Simulation summary

crystal & symmetry & system & functional & mean lattice thermal conductivity at 300 K by the Boltzmann equation in a learned potential [W/(m K)] & lattice thermal conductivity in its best direction at 300 K by the Boltzmann equation in a learned potential [W/(m K)] & lattice thermal conductivity in its worst direction at 300 K by the Boltzmann equation in a learned potential [W/(m K)] & ratio of the best direction's lattice thermal conductivity to the worst's at 300 K by the Boltzmann equation in a learned potential & mean lattice thermal conductivity with one isotope of each element at 300 K by the Boltzmann equation in a learned potential [W/(m K)] & mean width of the phonons, as a share of their frequency, at 300 K by the Boltzmann equation in a learned potential [%] \\
\hline
LuZnAsO & R-3m & temperature: 300 & Boltzmann equation in PET-MAD (on a structure that the potential relaxed and DFT didn't) & 4.00 & 4.50 & 2.90 & 1.58 & 4.00 & 2.5 \\